Relaxed structures from a DFT study of N on O's site near the interface of amorphous HfO2 on amorphous SiO2

They can include metastable forms and reference structures, such as a clean host or a free molecule. Learned potentials proposed many of the starting structures, and made any amorphous part.

A periodic cell (Hf40NO149Si35, charge -1), relaxed in HSE06:
225
Lattice="11 0 0 0 11 0 0 0 24.3671" pbc="T T T"
O 7.009 3.678 0.065
Si 7.975 2.364 0.177
Hf 8.047 7.353 0.16
Hf 3.33 10.777 0.199
O 1.219 3.246 0.552
O 0.771 8.758 0.55
O 7.006 1.246 0.896
Hf 4.327 7.617 0.904
O 9.298 2.803 1.049
Hf 10.6 4.617 1.138
O 1.66 0.257 1.247
O 6.248 8.022 1.236
O 8.742 5.748 1.378
Hf 10.83 10.42 1.396
O 9.007 8.671 1.457
Hf 7.268 10.08 1.503
O 3.49 9.303 1.848
O 3.962 0.913 1.855
O 9.002 0.147 1.965
Hf 2.192 2.09 2.091
O 0.62 5.873 2.316
O 4.124 3.38 2.512
O 3.414 6.724 2.46
Hf 5.626 1.958 2.667
O 0.157 1.345 2.831
O 7.375 2.967 2.915
O 5.827 10.822 2.9
O 0.206 9.12 3.007
Hf 9.264 1.879 3.102
Hf 7.886 4.915 3.085
O 9.806 4.118 3.2
Hf 1.621 7.611 3.267
O 1.468 3.437 3.423
O 7.587 9.237 3.365
O 5.961 5.504 3.478
Hf 9.35 8.31 3.495
Hf 3.7 10.462 3.49
Hf 3.999 5.092 3.654
O 2.527 1.021 3.923
O 8.277 6.667 4.125
O 8.247 0.613 4.388
Hf 0.37 4.984 4.353
O 2.765 8.774 4.438
O 10.912 7.102 4.495
O 5.399 1.703 4.612
O 2.2 5.98 4.58
Hf 6.652 10.222 4.852
Hf 1.161 2.003 5.066
O 10.05 2.362 5.144
O 4.661 10.232 5.195
O 3.903 3.911 5.295
O 7.626 4.439 5.296
Hf 6.612 6.343 5.443
O 6.154 8.277 5.382
O 9.33 9.018 5.423
O 4.557 6.315 5.542
O 0.34 0.177 5.737
O 1.308 3.921 5.828
O 10.152 5.294 6.032
Hf 9.266 0.316 6.115
Hf 4.149 8.423 6.156
Hf 4.505 2.246 6.338
Hf 9.902 7.292 6.402
Hf 9.004 3.64 6.5
O 2.479 1.698 6.63
Hf 2.798 5.189 6.601
O 7.357 10.65 6.693
O 7.955 6.724 6.979
O 8.45 1.824 7.144
O 0.556 8.061 7.199
O 2.879 9.827 7.247
Hf 0.927 10.083 7.283
O 3.156 7.068 7.426
O 4.959 0.606 7.495
O 6.018 2.888 7.535
O 9.883 10.328 7.801
O 3.494 3.726 7.917
O 5.124 8.75 7.891
O 0.056 3.028 8.005
O 1.282 5.513 8.003
Hf 6.836 0.994 8.223
O 8.813 4.293 8.384
O 5.677 5.777 8.361
Hf 1.875 2.302 8.54
O 1.002 0.455 8.753
Hf 7.717 6.029 8.931
Hf 1.765 7.353 8.942
Hf 4.074 10.442 8.942
O 9.725 6.589 9.046
Hf 10.803 4.653 9.166
Hf 5.192 3.92 9.266
Hf 4.865 7.446 9.372
O 3.42 1.364 9.506
O 6.132 10.457 9.548
O 8.497 1.082 9.636
O 3.181 8.707 9.587
O 0.451 8.903 9.655
O 6.925 7.621 9.819
Hf 10.171 10.789 9.774
O 6.072 2.155 10.012
O 3.343 6.229 9.996
O 6.993 4.562 10.188
O 1.374 3.542 10.268
O 0.824 6.17 10.458
Hf 8.025 2.848 10.607
O 9.06 9.294 10.657
O 9.844 3.729 10.843
Hf 10.341 7.623 10.836
N 4.063 3.806 10.972
Hf 7.059 9.386 10.968
O 10.811 0.942 11.191
O 5.103 8.403 11.301
O 3.961 10.69 11.274
Hf 4.181 1.829 11.435
Hf 2.608 5.095 11.479
O 8.868 6.614 11.814
Hf 0.273 2.68 11.88
Si 4.176 9.403 12.205
O 7.283 10.891 12.189
O 2.34 1.915 12.369
O 7.912 2.405 12.475
O 0.325 7.779 12.523
O 5.451 1.653 12.936
O 0.984 4.378 13.01
O 7.218 8.207 12.958
O 2.874 8.811 12.959
Si 6.988 1.203 13.07
O 3.438 5.968 13.088
Si 8.33 7.023 13.254
O 5.177 9.759 13.466
O 0.287 2.007 13.797
Si 1.79 1.471 13.858
O 1.838 10.9 14.033
O 7.653 5.825 14.091
Si 0.02 7.564 14.075
Si 6.155 8.682 14.147
O 9.412 7.741 14.225
Si 2.217 9.392 14.331
O 9.62 4.188 14.362
Si 4.306 6.076 14.42
Si 0.223 4.566 14.466
O 5.361 7.329 14.461
O 7.436 0.918 14.6
O 5.041 4.64 14.651
O 0.402 6.149 14.718
O 2.774 2.15 14.925
O 0.892 8.659 14.863
Si 8.35 4.817 15.155
O 7.073 9.378 15.287
O 3.284 9.329 15.541
Si 7.681 10.84 15.746
O 7.204 3.836 15.774
O 3.506 6.328 15.829
O 0.692 3.902 15.87
Si 5.589 3.91 15.988
O 9.232 10.89 16.247
O 4.951 2.443 16.266
Si 3.404 1.998 16.396
O 8.97 5.64 16.401
O 0.33 1.427 16.852
O 3.148 0.522 16.964
Si 3.358 9.94 17.022
O 6.868 0.252 17.073
Si 0.913 2.938 17.137
O 5.049 4.771 17.271
Si 4.264 6.199 17.256
Si 10.032 0.643 17.444
O 2.514 2.922 17.387
O 5.47 7.252 17.478
O 4.813 9.747 17.613
Si 8.971 5.751 17.997
O 2.389 9.119 18.016
O 9.168 1.785 18.229
Si 6.163 10.342 18.176
O 3.188 6.547 18.413
O 0.199 3.417 18.516
O 10.303 6.501 18.499
O 7.755 6.595 18.536
O 7.02 9.041 18.602
O 10.409 10.575 18.605
O 8.76 4.307 18.668
Si 6.495 7.516 18.692
Si 9.703 3.079 19.052
Si 2.631 7.925 19.088
O 5.925 0.244 19.478
O 1.246 7.612 19.781
Si 10.708 7.219 19.884
O 5.868 7.142 20.133
Si 9.888 10.192 20.095
O 9.882 8.582 20.198
O 3.644 8.442 20.257
O 8.403 10.756 20.374
Si 6.993 0.483 20.651
O 9.626 2.873 20.666
O 7.17 2.07 20.787
O 10.495 6.169 21.102
Si 4.691 7.574 21.143
O 10.861 10.883 21.193
Si 8.312 2.846 21.619
O 3.888 6.293 21.709
O 7.762 4.313 21.99
O 6.337 10.914 21.997
O 5.393 8.469 22.313
Si 0.41 0.338 22.638
O 0.972 1.875 22.577
O 1.018 7.535 22.624
O 5.177 4.245 22.664
Si 10.672 6.581 22.663
O 2.579 4.114 22.77
Si 3.849 5.153 22.877
O 1.715 10.294 22.936
O 8.511 2.048 23.029
Si 6.149 9.715 23.026
O 9.412 7.424 23.145
Si 6.665 4.633 23.151
Si 1.973 2.789 23.491
O 6.764 6.156 23.581
Si 1.573 8.706 23.55
O 10.823 5.34 23.692
O 7.52 9.334 23.793
O 10.447 0.056 23.87
O 3.167 8.634 23.852
O 3.116 1.772 24.015
O 3.906 5.933 24.279
O 5.281 10.272 24.284

A periodic cell (Hf40O150Si35), relaxed in r2SCAN:
225
Lattice="11 0 0 0 11 0 0 0 24.3671" pbc="T T T"
O 7.041 3.711 0.076
Si 7.994 2.39 0.19
Hf 8.049 7.369 0.163
Hf 3.329 10.779 0.221
O 1.218 3.281 0.568
O 0.82 8.749 0.588
O 7.019 1.277 0.925
Hf 4.342 7.616 0.904
O 9.31 2.815 1.084
Hf 10.605 4.623 1.158
O 6.255 8.025 1.229
O 1.653 0.286 1.269
O 9.047 8.732 1.408
Hf 10.829 10.425 1.397
O 8.727 5.845 1.503
Hf 7.265 10.101 1.481
O 3.997 0.911 1.868
O 3.459 9.299 1.873
O 9.007 0.161 1.982
Hf 2.241 2.118 2.071
O 0.663 5.878 2.286
O 4.165 3.395 2.521
O 3.452 6.721 2.474
Hf 5.658 1.971 2.699
O 0.162 1.394 2.904
O 5.842 10.809 2.93
O 7.38 3.03 2.978
O 0.204 9.151 3.012
Hf 9.241 1.895 3.111
O 9.824 4.133 3.234
Hf 7.91 4.985 3.224
Hf 1.634 7.645 3.215
O 7.543 9.143 3.302
O 1.516 3.467 3.41
Hf 9.339 8.292 3.414
Hf 3.733 10.471 3.5
O 5.988 5.515 3.639
Hf 4.017 5.103 3.676
O 2.548 1.02 3.919
Hf 0.396 4.996 4.336
O 8.357 6.676 4.343
O 8.179 0.603 4.366
O 10.926 7.112 4.405
O 2.758 8.773 4.46
O 5.359 1.707 4.63
O 2.2 5.991 4.589
Hf 6.679 10.105 4.852
Hf 1.126 1.979 4.997
O 10.007 2.326 5.17
O 4.69 10.188 5.22
O 3.887 3.895 5.319
O 9.279 9.104 5.313
O 7.657 4.432 5.45
O 6.155 8.177 5.448
O 4.486 6.297 5.576
O 0.295 0.163 5.689
Hf 6.55 6.227 5.715
O 1.283 3.883 5.824
O 10.189 5.306 6.035
Hf 9.21 0.339 6.077
Hf 4.127 8.377 6.127
Hf 9.838 7.31 6.22
Hf 4.459 2.213 6.341
O 2.434 1.648 6.613
Hf 9.099 3.618 6.58
Hf 2.764 5.164 6.587
O 7.305 10.65 6.7
O 8.061 6.809 7.069
O 0.474 8.041 7.13
O 8.386 1.833 7.153
Hf 0.834 10.083 7.241
O 2.785 9.725 7.343
O 4.895 0.569 7.531
O 3.16 7.032 7.45
O 5.93 2.896 7.588
O 9.807 10.313 7.765
O 3.435 3.695 7.934
O 5.091 8.751 7.889
O 0.007 3.053 8
O 1.267 5.509 8.032
O 5.846 5.777 8.054
Hf 6.777 0.983 8.225
Hf 1.835 2.254 8.499
O 8.802 4.249 8.489
O 0.892 0.472 8.695
Hf 1.68 7.415 8.798
Hf 4.032 10.344 8.941
Hf 7.801 6.044 8.951
Hf 5.123 4.014 9.232
Hf 10.831 4.634 9.232
O 9.801 6.502 9.253
Hf 4.91 7.373 9.329
O 3.336 1.279 9.495
O 8.442 1.127 9.646
O 0.434 8.947 9.584
O 6.103 10.452 9.589
O 3.194 8.491 9.662
Hf 10.094 10.809 9.735
O 6.943 7.605 9.809
O 3.806 5.787 9.913
O 5.975 2.209 10.043
O 6.877 4.639 10.191
O 1.397 3.54 10.267
O 1.082 6.277 10.502
Hf 7.983 2.921 10.57
O 9.065 9.272 10.653
O 9.848 3.711 10.893
Hf 10.418 7.682 10.894
O 4.002 3.642 11.005
Hf 7.058 9.36 10.994
O 10.836 0.908 11.148
O 5.129 8.328 11.288
O 3.898 10.583 11.255
Hf 4.203 1.669 11.381
Hf 2.603 5.069 11.443
Hf 0.281 2.625 11.89
O 8.987 6.642 11.907
Si 4.185 9.304 12.198
O 7.35 10.895 12.166
O 2.379 1.891 12.329
O 7.854 2.445 12.435
O 0.36 7.935 12.576
O 5.433 1.566 12.902
Si 7 1.196 13.046
O 1.047 4.362 12.964
O 3.495 5.916 12.993
O 7.271 8.217 12.984
O 2.933 8.696 13.017
Si 8.406 7.065 13.331
O 5.22 9.747 13.403
Si 1.862 1.442 13.835
O 0.335 1.928 13.776
O 1.995 10.872 14.005
Si 0.069 7.637 14.126
Si 6.171 8.68 14.15
O 7.718 5.873 14.173
O 9.662 4.178 14.256
O 9.464 7.814 14.314
Si 0.259 4.588 14.414
Si 4.329 6.051 14.364
O 5.367 7.317 14.412
Si 2.32 9.361 14.379
O 7.439 0.928 14.58
O 5.077 4.622 14.594
O 0.447 6.169 14.643
O 2.81 2.191 14.886
O 0.982 8.674 14.95
Si 8.419 4.77 15.142
O 7.046 9.394 15.308
O 3.413 9.314 15.568
O 7.235 3.818 15.744
O 3.473 6.301 15.738
O 0.72 3.909 15.806
Si 7.66 10.866 15.755
Si 5.616 3.924 15.962
O 4.956 2.471 16.275
O 9.207 10.919 16.266
Si 3.403 2.023 16.378
O 9.152 5.456 16.408
O 0.305 1.462 16.848
O 3.099 0.534 16.898
Si 3.363 9.962 17.047
O 6.825 0.3 17.062
Si 0.9 2.975 17.108
O 5.083 4.846 17.208
Si 4.21 6.227 17.189
O 2.503 2.947 17.365
O 5.324 7.378 17.432
Si 10.012 0.681 17.46
O 4.764 9.857 17.763
Si 8.947 5.741 17.976
O 2.356 9.108 17.976
O 9.151 1.834 18.243
O 7.633 6.587 18.195
Si 6.172 10.401 18.213
O 3.104 6.512 18.338
O 0.162 3.502 18.461
O 10.212 6.569 18.522
Si 6.449 7.55 18.584
O 7.024 9.067 18.56
O 10.393 10.609 18.619
O 8.715 4.366 18.783
Si 2.603 7.904 19.045
Si 9.695 3.129 19.067
O 5.98 0.3 19.518
O 1.228 7.615 19.775
Si 10.683 7.245 19.903
O 5.908 7.134 20.058
Si 9.901 10.223 20.12
O 3.655 8.402 20.189
O 9.877 8.614 20.241
O 8.425 10.79 20.437
Si 7.027 0.543 20.703
O 9.69 2.889 20.684
O 7.216 2.13 20.815
O 10.483 6.18 21.114
Si 4.73 7.575 21.082
O 10.908 10.906 21.194
Si 8.376 2.884 21.643
O 3.942 6.301 21.695
O 7.832 4.356 22.016
O 6.347 10.998 22.053
O 5.419 8.518 22.232
O 0.994 1.887 22.602
O 1.034 7.522 22.646
Si 0.429 0.348 22.65
O 5.213 4.247 22.657
Si 10.667 6.59 22.674
O 2.602 4.131 22.772
Si 3.885 5.162 22.865
Si 6.149 9.74 23.013
O 1.734 10.3 22.965
O 8.558 2.071 23.052
Si 6.698 4.654 23.149
O 9.425 7.461 23.159
Si 1.983 2.82 23.509
O 6.775 6.185 23.568
Si 1.598 8.697 23.565
O 10.777 5.339 23.708
O 3.198 8.632 23.848
O 7.518 9.348 23.788
O 10.451 0.051 23.872
O 3.118 1.811 24.087
O 3.936 5.938 24.275
O 5.282 10.265 24.3

A periodic cell (Hf80NO299Si70, charge +5), relaxed in HSE06:
450
Lattice="11 11 0 -11 11 0 0 0 24.3671" pbc="T T T"
O 3.876 5.878 0.017
Hf -2.996 7.364 0.018
O 5.194 10.305 0.016
Si -2.98 13.381 0.124
O 6.994 14.649 0.099
O -3.995 14.651 0.066
Hf -3.01 18.341 0.137
Hf -7.74 10.753 0.205
Si 7.938 13.318 0.172
Hf 3.22 10.75 0.26
O 0.682 8.62 0.395
O 0.777 19.685 0.516
O 1.149 3.255 0.626
O 1.169 14.28 0.552
Hf -6.681 7.58 0.869
O -3.94 12.244 0.877
O -1.723 2.761 1.029
Hf -0.497 4.618 1.014
Hf 4.273 7.537 0.993
O 7.005 12.206 0.974
O -1.67 13.825 1.017
Hf -0.247 10.257 1.119
Hf -0.409 15.68 1.105
O -4.762 8.049 1.18
O -2.307 5.772 1.299
O 6.177 7.993 1.276
O -1.986 8.708 1.327
O -9.416 11.248 1.342
O 1.506 11.252 1.268
Hf -0.216 21.296 1.29
Hf -3.725 10.081 1.404
O -2.004 19.691 1.431
Hf 7.246 10.052 1.533
O -2.303 16.814 1.472
O -7.604 9.26 1.854
O -1.88 11.179 1.916
O 3.918 11.793 1.91
O -7.074 11.91 1.856
O 9.049 11.119 2.012
O 3.214 9.143 2.06
Hf -8.834 13.091 2.122
Hf 2.227 13.128 2.052
O 0.588 5.853 2.244
O 0.634 16.941 2.283
O 4.233 14.284 2.43
O 3.414 17.689 2.446
Hf -5.31 12.975 2.483
O 3.423 6.611 2.623
O -6.83 14.367 2.563
Hf 5.654 12.874 2.706
O -5.208 10.751 2.783
O 0.234 9.136 2.877
O -3.575 14.016 2.899
O 0.227 1.535 3.016
Hf -3.208 4.938 2.973
O 5.77 10.724 2.987
O 0.306 12.765 3.005
Hf -1.685 12.937 3.027
O 7.359 13.958 2.954
O 0.212 20.133 2.976
Hf -1.74 1.874 3.076
O -1.252 4.115 3.12
Hf 1.697 7.746 3.23
O -1.144 15.162 3.215
Hf -3.088 15.971 3.207
Hf 1.673 18.676 3.205
Hf -1.632 8.336 3.348
O -3.381 9.268 3.271
O 1.884 14.72 3.349
O -5.109 5.514 3.448
O 7.535 9.149 3.365
Hf -7.282 10.472 3.439
Hf -1.656 19.303 3.447
Hf 3.686 10.441 3.57
Hf 3.847 15.952 3.555
O 1.585 3.5 3.678
O -5.029 16.422 3.74
Hf 3.989 4.986 3.819
O 2.562 12.027 3.95
O -2.692 6.677 4.042
O -8.356 12.086 3.992
Hf 0.316 5.049 4.105
O -2.726 11.635 4.3
Hf 0.433 16.064 4.29
O -2.657 17.677 4.308
O -0.038 7.155 4.359
O 8.167 11.62 4.388
O -5.372 12.601 4.423
O -0.041 18.156 4.425
O -8.179 8.821 4.462
O 2.23 17.056 4.626
O 2.679 8.707 4.656
Hf -4.336 10.301 4.707
O 5.345 12.624 4.668
O 2.131 5.786 4.823
Hf 6.647 10.1 4.895
Hf 1.16 13.036 4.993
Hf 1.135 1.954 5.084
O -1.009 2.401 5.176
O -0.952 13.337 5.178
O -3.489 4.503 5.251
Hf -4.453 6.398 5.333
O -4.908 8.373 5.276
O -1.649 9.045 5.29
O 4.637 10.097 5.299
O -6.366 10.437 5.259
O 3.977 14.944 5.339
O -1.726 20.101 5.345
O 6.121 8.156 5.535
O -7.18 14.676 5.47
O -3.275 15.437 5.463
O 0.341 11.203 5.645
O 4.552 17.402 5.593
O 4.462 6.218 5.66
O -10.771 11.186 5.66
Hf -4.396 17.206 5.721
O -0.788 5.249 5.816
O 1.33 14.913 5.774
Hf -1.735 11.407 6.023
Hf -6.513 12.76 6.007
O -0.753 16.345 5.99
Hf -6.846 8.452 6.139
Hf 9.166 11.395 6.116
Hf -1.105 7.302 6.152
Hf 4.14 8.287 6.213
Hf -1.084 18.355 6.245
Hf -2.083 3.718 6.331
Hf 4.474 13.226 6.361
O 1.256 3.426 6.645
O -3.655 10.696 6.594
O -8.471 12.279 6.57
Hf -1.801 14.66 6.551
Hf 2.834 16.224 6.569
Hf 2.726 5.06 6.699
O 7.285 10.718 6.732
O 2.469 12.636 6.654
O -2.962 6.738 6.885
O 0.433 8.109 7.143
O -2.865 17.84 7.064
O 0.51 19.189 7.139
Hf 0.842 10.159 7.215
O -2.5 12.851 7.178
O 8.417 12.938 7.192
O -4.982 13.683 7.23
Hf -10.144 10.236 7.262
O -8.237 9.681 7.469
O 3.253 18.064 7.492
O 2.696 9.441 7.61
O -6.06 11.536 7.587
O 4.851 11.562 7.63
O 5.941 13.877 7.628
O -1.141 10.38 7.741
O 3.354 6.787 7.784
O 9.826 10.357 7.79
O -5.866 8.775 7.903
O -5.005 16.751 7.943
O 1.145 5.663 8.037
O 5.078 8.725 8.004
O 0.142 14.105 8.04
O 3.467 14.713 7.966
O 1.31 16.619 7.964
O 3.554 3.77 8.146
O -1.823 4.437 8.222
O -5.213 5.763 8.223
Hf -4.124 11.884 8.153
Hf 2.028 2.272 8.317
Hf 6.767 12.012 8.277
O -2.023 15.362 8.424
Hf 1.91 13.287 8.545
O 0.738 0.745 8.641
O 0.937 11.497 8.694
Hf -5.486 14.872 8.694
Hf 1.715 18.532 8.742
Hf -3.252 6.041 8.815
Hf 1.687 7.586 8.773
Hf -6.9 10.312 8.973
Hf -3.047 17.125 8.96
Hf 4.073 10.355 9.076
Hf -0.046 15.716 9.225
O -1.078 17.617 9.2
Hf -0.195 4.907 9.324
Hf 4.92 7.325 9.338
Hf 5.134 15.017 9.311
O -1.306 6.663 9.357
Hf -6.071 7.368 9.353
O -7.671 12.273 9.482
O -4.817 10.449 9.576
O 6.102 10.454 9.644
O -2.567 12.159 9.631
O 3.342 12.265 9.611
O 0.475 20.084 9.643
O -7.765 8.511 9.718
O 0.43 9.037 9.67
Hf -0.852 10.909 9.726
O 8.429 12.103 9.673
O 1.153 3.373 9.825
O -4.021 7.585 9.806
O 6.908 7.603 9.785
Hf 10.104 10.827 9.772
O 3.214 8.305 9.872
O -3.925 4.531 10.045
O -5.111 13.292 9.975
O -3.953 15.562 10
O 3.885 16.784 10.017
O 5.981 13.208 10.122
O 4.44 5.225 10.258
O 1.461 14.617 10.333
O 1.148 17.338 10.439
O 0.969 6.424 10.566
Hf -2.877 13.936 10.584
O 9.073 9.293 10.677
O -1.935 9.403 10.69
Hf 7.962 13.809 10.704
O -1.169 3.717 10.816
N 3.888 4.326 10.946
Hf -0.699 7.82 10.906
O -1.097 14.807 10.899
Hf -0.525 18.721 10.9
Hf 7.072 9.341 11.049
Hf -3.948 9.372 11.025
O -0.206 12.07 11.117
O 4.023 14.659 11.116
O -0.271 0.933 11.291
O 5.143 8.29 11.335
O -5.862 8.402 11.319
O 3.92 10.551 11.32
O -6.963 10.694 11.278
Hf -6.738 12.691 11.304
Hf 4.148 12.685 11.507
Hf 2.644 16.158 11.507
Hf 0.402 2.678 11.61
O 2.953 4.65 11.616
O -2.082 17.688 11.742
O -1.991 6.708 11.988
Hf 0.325 13.735 11.965
Si -6.8 9.379 12.242
O -3.718 10.917 12.183
O 7.298 10.87 12.243
Si 4.196 9.26 12.256
O -8.554 13.025 12.292
O 2.336 12.857 12.448
O -3.11 13.456 12.429
Hf 1.68 6.182 12.594
O 7.779 13.429 12.555
O 0.417 18.697 12.586
O 0.363 7.782 12.714
O 0.699 4.454 12.793
O -5.546 12.689 12.823
O -8.176 8.945 12.94
O -3.752 8.215 13.027
O 7.227 8.164 12.985
O 2.85 8.698 13.01
O 5.384 12.513 12.996
Si -3.993 12.242 13.054
O 1.039 15.44 13.069
O 3.51 17.032 13.052
Si 6.948 12.16 13.152
Si -2.634 17.983 13.218
Si -2.667 7.034 13.387
O 5.19 9.655 13.493
O -5.799 9.769 13.473
O 3.347 6.185 13.572
O 0.473 2.415 13.827
O -9.375 11.051 13.842
Si -9.097 12.61 13.822
O 0.275 13.004 13.826
O 1.58 10.747 13.88
Si 1.728 12.341 13.913
O -3.314 16.747 13.987
Si 0.052 18.578 14.145
O -3.335 5.804 14.152
Si -4.828 8.718 14.213
Si 6.243 8.68 14.236
O -1.563 18.685 14.202
O -1.5 4.016 14.347
Si -0.044 7.528 14.324
Si -8.895 9.577 14.275
Si 0.115 4.114 14.384
O 0.494 6.001 14.446
O -1.612 7.735 14.437
Si 2.18 9.369 14.384
Si 4.313 17.112 14.45
O -5.629 7.369 14.521
O -1.299 15.276 14.494
O -3.613 11.972 14.59
Si 0.305 15.636 14.565
O 5.487 7.355 14.714
O 7.409 11.948 14.674
O 5.017 15.66 14.655
Si 4.388 6.163 14.795
O -5.95 15.69 14.846
O 0.501 17.212 14.844
O 0.824 19.8 14.84
O -8.084 13.093 14.932
O 2.769 12.789 15.028
O 0.971 8.514 15.053
Si -2.677 4.741 15.201
Si -2.638 15.881 15.198
O -3.875 9.439 15.289
O 7.209 9.421 15.28
O -7.816 9.629 15.449
O 3.286 9.502 15.515
Si -3.244 10.902 15.731
Si 7.792 10.872 15.791
O -3.738 14.843 15.808
O 7.146 14.849 15.848
O 3.442 17.36 15.801
O 0.65 3.935 15.896
O 0.825 14.894 15.892
Si 5.527 14.917 16.014
O -1.66 10.973 16.09
Si -5.332 14.893 16.133
O 3.612 6.384 16.191
O 9.368 10.993 16.161
O 4.958 13.42 16.234
O -5.985 13.424 16.333
O -1.886 5.503 16.376
O -2.206 16.863 16.41
Si 3.459 12.879 16.489
Si -7.544 13.029 16.472
O 0.428 12.41 16.842
O 0.414 1.477 16.894
Si -7.603 10.034 16.991
Si 3.527 9.893 17.064
O -3.924 11.264 17.134
O -7.867 11.611 17.136
Si 0.943 2.999 17.194
O 7.091 11.201 17.196
O 3.313 11.468 17.238
Si 1.002 13.917 17.169
O 2.555 3.054 17.342
O -6.059 9.866 17.295
O 4.947 15.784 17.265
Si 4.115 17.182 17.274
O 5.063 9.649 17.367
Si -0.905 11.641 17.379
Si 10.078 11.712 17.441
O 2.597 13.888 17.402
O -5.835 15.684 17.469
Si 4.377 6.101 17.595
O -5.773 7.309 17.586
O 5.567 7.156 17.792
Si -2.06 5.761 17.958
O 2.646 8.96 18.02
O -8.473 9.101 17.961
Si -2.002 16.807 18.01
Si -4.79 10.34 18.113
O -1.793 1.883 18.167
O -3.413 6.532 18.195
Si 6.278 10.255 18.195
O -1.744 12.768 18.198
O -0.803 6.64 18.433
O 2.982 17.459 18.393
O -0.639 17.557 18.434
O -0.623 10.493 18.489
O 0.293 14.384 18.545
O -2.127 15.283 18.476
O 0.228 3.479 18.567
O -4.044 8.993 18.599
O 10.357 10.624 18.602
O 3.283 6.397 18.741
Si -4.585 7.474 18.66
O 7.119 8.987 18.733
O -2.212 4.389 18.772
O -3.136 17.522 18.859
Si 6.618 7.473 18.96
Si -1.234 14.078 19.005
Si -1.284 3.125 19.079
Si 2.619 18.909 19.057
Si 2.699 7.856 19.202
O -5.099 11.223 19.415
O 5.879 11.132 19.48
O 1.215 7.672 19.707
Si -0.32 7.274 19.828
Si -0.301 18.285 19.839
O 1.215 18.78 19.777
Si -1.119 10.21 20.01
Si 9.844 10.219 20.088
O -5.047 7.052 20.155
O -7.292 8.351 20.186
O -1.14 8.613 20.222
O -1.178 19.611 20.172
O -2.592 10.795 20.317
O 5.956 7.18 20.399
O 3.641 8.423 20.405
O 8.374 10.792 20.431
Si -4.026 11.487 20.583
O -1.4 13.928 20.619
O -1.419 2.811 20.674
Si 6.917 11.443 20.672
O -3.855 13.072 20.744
O 7.076 13.036 20.798
O -0.521 6.167 21.003
O -0.068 10.927 21.03
O -0.534 17.212 21.045
Si -6.269 7.504 21.112
O 10.869 10.884 21.164
Si 4.684 7.561 21.3
Si -2.746 2.781 21.607
Si -2.715 13.859 21.561
O 3.911 17.244 21.703
O 3.865 6.277 21.828
O -4.691 10.913 21.928
O -3.251 4.257 22.012
O 6.252 10.876 22.026
O -3.296 15.307 21.971
O -5.624 8.441 22.293
O 1.072 7.455 22.517
O 5.303 8.445 22.519
Si 0.437 11.312 22.5
O 0.924 1.877 22.622
Si -0.317 6.552 22.559
Si -10.615 11.332 22.609
O 1.011 12.84 22.559
Si -0.382 17.606 22.607
O 0.983 18.536 22.572
O -5.875 15.194 22.738
O 5.155 15.172 22.691
O 2.524 4.111 22.849
O 2.566 15.087 22.779
O 1.721 10.245 22.891
Si 3.845 16.111 22.867
Si 3.813 5.117 22.959
Si -4.913 9.732 22.959
O -9.299 10.297 22.961
O 8.433 12.974 23.029
O -2.474 13.066 22.981
O -1.562 7.406 23.084
Si 6.059 9.737 23.115
Si -4.371 15.601 23.149
O -1.639 18.438 23.135
Si -4.359 4.575 23.152
Si 1.901 2.794 23.548
Si 1.583 8.634 23.455
Si 1.933 13.789 23.506
Si 1.572 19.674 23.502
O -0.204 5.294 23.586
O -4.267 6.113 23.552
O -4.269 17.12 23.605
O -3.528 9.355 23.732
O -0.601 10.989 23.665
O -0.24 16.372 23.662
O -7.843 8.611 23.838
O 10.406 11.01 23.823
O 7.446 9.357 23.873
O 3.126 8.612 23.967
O -7.98 12.784 24.137
O -5.783 10.313 24.22
O 3.035 12.782 24.172
O 3.905 16.901 24.273
